Calculated properties

| Formula | Symmetry | Case | Method | Remark | Result |
|---|---|---|---|---|---|
| HfO2 | Pca21 | interstitial C | DD-RSH-CAM | a lower state may be missing; a charge may not be stable; this method missed its lab check | trap level Et − Ev (-1/-2) 4.56 eV; trap depth Ec − Et (-1/-2) 2.54 eV |
| amorphous InZnO_x (In/Zn = 1/5) | - | In atom (bonded to 6 O; 3.72 Å from the defect) at an O vacancy holding one H (charge +1; as H on metal; the missing O was bonded to 4 Zn; nearest metals Zn at 1.8 Å, Zn at 1.8 Å, Zn at 2.4 Å, Zn at 2.9 Å and Zn at 3.1 Å) | DFT-r2SCAN | not checked against measurements; a learned potential made the glass; without the cell's charged background, about 0.2 eV higher per unit of positive charge; with the core hole its sign may differ | In 1s BE shift (initial state only) vs. mean In BE of the defect-free film -0.26 eV; initial-state In 1s core-level binding energy shift relative to the same atom in the defect-free structure -0.32 eV |
| cubic boron phosphide | - | W in an interstitial position | DD-RSH-CAM | a lower state may be missing; spin-orbit coupling matters here, and is left out; less sure for a partly filled d or f shell; this method missed its lab check | trap level Et − Ev (+1/0) 0.76 eV; trap depth Ec − Et (+1/0) 1.20 eV |
| gas-phase reaction SiH2Br2 + HF → SiHFBr2 + H2 | - | - | CCSD(T)//PBE0-D3(BJ) | - | 298 K reaction enthalpy -125.8 kJ/mol |
| alpha-quartz SiO2 | P3221 | interstitial B, charge +2, spin 1/2, about C1 symmetry, nucleus: Si with 4 O at 1.56 to 1.71 Å and 1 B at 2.33 Å, 2.33 Å from the atom with the most spin | DFT-HSE06 | this charge is never the stable one; the isotropic part lacks core polarization | ²⁹Si HFC Axx (principal value of smallest magnitude) -9.17 MHz; ²⁹Si principal hyperfine coupling constant (intermediate in magnitude) -9.57 MHz; largest-magnitude principal value of the ²⁹Si hyperfine tensor -11.0 MHz |
| polar orthorhombic (Pca21) HfO2 with Ce on 6.25% of the cation sites | - | clamped to the polar phase's (111) plane at -2% biaxial strain, in its own lowest orientation, one quasi-random Hf30Ce2O64 cell | r2SCAN+rVV10 | not checked against measurements | pseudocubic short-axis length 5.022 angstrom; intermediate-length cell edge in the pseudocubic setting 5.040 angstrom; longest cell edge in the pseudocubic setting 5.201 angstrom |
| ZrO₂ in the polar orthorhombic Pca2_1 phase | - | (111) film at 0% biaxial strain, single domain, axis 1 the long one and 3 along the polarization as counted from fluorite | DFT-PBEsol | not checked against measurements | stiffness coefficient C11 368 GPa; stiffness coefficient C22 376 GPa; stiffness coefficient C33 364 GPa; stiffness coefficient C23 125 GPa; stiffness coefficient C13 113 GPa; stiffness coefficient C12 147 GPa |
| bare W(110) | - | bis(ethylbenzene)molybdenum adsorbed on a full inhibitor layer of aniline (bound by aniline → C6H6N* + ½ H2; 2.0 per nm²), less one molecule per cell,, 1.48 nm² cell | optB88-vdW//r2SCAN+rVV10 | not checked against measurements; a structure isn't fully relaxed | molecular adsorption energy (negative if bound) -3.07 eV |
| bare C54-TiSi2(001) | - | O atom (bonded to Ru, and to Si and Ti of the surface; one of 2 alike) of intact adsorbed RuO4, coverage 0.64 per nm² | RPBE ΔSCF on r2SCAN+rVV10 geometries | not checked against measurements; the thin slab distorts; the surface is metastable, as it has a lower form; partly dissociated, with a bond stretched by over 18%; at best metastable, as a reacted form is lower; a bond of the surface opens | O 1s core-electron binding energy shift (ΔCEBE) relative to O bound to Ru in an isolated RuO₄ molecule once the adsorbate-free substrate's work function is added -5.18 eV |
| the (122) twin boundary in MnP-type NiSi | - | - | DFT-r2SCAN | not checked against measurements; the work of separation may be too high; may not be converged; the cut leaves faces that lie above the crystal's plain ones | work of separation, W_sep 2.90 J m-2 |
| rutile cell of 8 TiO₂ formula units in which 1 Y and 1 Ta occupy Ti sites | - | lowest arrangement found, stress-free, space group Cm | r2SCAN+rVV10 | not checked against measurements | largest oxygen shift from the ideal position 0.25 angstrom |
| carbon | Fd3̄m | Fe in an interstitial position, charge -2, no free-carrier scattering, 1e20 defects/cm³ | HSE06 (partly with r2SCAN force constants) + T-matrix and Boltzmann transport | the same calculation in r2SCAN missed its lab check on dopants that give free carriers; from a small supercell, whose images affect the defect strongly | phonon heat conductivity at a temperature of 200 K 880 W/m-K; phonon heat conductivity at a temperature of 400 K 371 W/m-K; phonon heat conductivity at a temperature of 600 K 321 W/m-K |
| Zr-doped polar orthorhombic HfO₂ (Pca2₁) with Zr on 25% of cation sites | - | stress-free, one quasi-random Hf24Zr8O64 cell, single domain, axis 1 the long one and 3 along the polarization as counted from fluorite | r2SCAN+rVV10 | not checked against measurements | stiffness coefficient C44 96 GPa; stiffness coefficient C55 98 GPa; stiffness coefficient C66 139 GPa |
| gas-phase electron-impact dissociative ionization MoOF₄ + e⁻ → O⁺ + MoF₄ + 2e⁻ | - | - | r2SCAN-D4//ωB97X-D3(BJ) | not checked against measurements | thermochemical threshold at 0 K 20.00 eV |
| gas-phase dissociative ionization e⁻ + Hdmae → (CH3)2NCH2CH2 + OH⁺ + 2 e⁻ | - | parent molecule: 2-dimethylaminoethanol | r2SCAN-D4//ωB97X-D3(BJ) | - | thermochemical threshold at 0 K 16.77 eV |
| Zr-Zn compound ZrZn₂₂ | Fd3̄m | - | rev-vdW-DF2 | - | shortest Zn-Zn interatomic distance 2.493 angstrom; shortest zinc-zirconium distance 3.002 angstrom |
| gas-phase DEA reaction GaCl₃(OH₂) + e⁻ → GaCl₂(OH₂) + Cl⁻ | - | - | r2SCAN-D4//ωB97X-D3(BJ) | not checked against measurements | thermochemical threshold at 0 K 0.68 eV |
| gaseous InH(NH3)⁻ | - | doublet, in loosely held pieces, anion of: amminehydridoindium | ωB97X-D3(BJ) | - | shortest d(In–H) 1.891 angstrom; r(In-N) 3.281 angstrom |
| gas-phase ion-pair formation e⁻ + In(hfac) → In⁺ + hfac⁻ + e⁻ | - | hfac: hexafluoroacetylacetonato | PBE0-D3(BJ)//ωB97X-D3(BJ) | not checked against measurements | thermochemical threshold at 0 K 6.03 eV |
| amorphous indium gallium zinc oxide with an atomic ratio of In:Ga:Zn = 1:2:1 | - | O atom (bonded to 1 In and 2 Ga; 3.65 Å from the defect) at an O vacancy holding one H (charge -1; as H on metal; the missing O was bonded to 1 In and 2 Ga; nearest metals Ga at 1.9 Å, In at 2.5 Å, Ga at 2.7 Å, In at 3.0 Å and In at 3.6 Å) | DFT-r2SCAN | such values missed their lab check; a learned potential made the glass; metals trap two of the electrons, and in HSE06 such forms are almost never as stable as charge +1; includes a lasting rearrangement of the glass | ¹⁷O quadrupolar coupling constant C_Q 6.30 MHz; η (EFG) 0.41 |
| (111) surface of silicon with one F atop every top-layer Si atom | - | etch step (*Si)3Si• + CF3I(g) → (*Si)3SiI + CF3(g) (the dangling bond taking I from CF3I), 1.15 nm² cell | r2SCAN+rVV10 | - | ZPE correction to E_ads before reaction 0.01 eV; zero-point vibrational energy correction to the overall reaction energy, separated reactants to separated products -0.02 eV |
| melt-quenched amorphous InGaZnO₄ (quench rate 270 K/ps) | - | In atom (bonded to 6 O at 2.11 to 2.22 Å), defect-free, quenched sample 4 | DFT-r2SCAN | such values missed their lab check, which had only other elements; a learned potential made the glass | quadrupole coupling constant C_Q of ¹¹⁵In 170 MHz; η (EFG) 0.57 |
| amorphous In-Ga-Zn oxide (In:Ga:Zn = 1:1:2) | - | Zn atom (with a share of the trapped electrons; neighbours O at 1.95, 2.01 and 2.03 Å; nearest metal In at 2.53 Å; 1.66 Å from the defect) at an O vacancy (charge 0; the missing O was bonded to 2 In and 2 Zn; nearest metals Zn at 1.7 Å, In at 2.2 Å, In at 2.6 Å, Zn at 3.0 Å and Ga at 3.1 Å) | HSE06 on r2SCAN geometries | such values missed their lab check; a learned potential made the glass; the sign means little, as η is near 1 | ⁶⁷Zn quadrupolar coupling constant C_Q 10.7 MHz; η (EFG) 0.79 |
| ordered Hf₀.₅Zr₀.₅O₂ | Pc | Crᵢ migration, an ordered alloy, path: the lowest for long-range travel along one line, charge 0 | DFT-HSE06 | a change of spin could lower the barrier; not checked against measurements | migration barrier Em 2.43 eV |